Simulation summary

Crystal	Symmetry	Case	Theory	Mean atomic volume [Å³ per atom]
RuIrNi4Al2C	P4mm	1:1 superlattice	LDA	11.3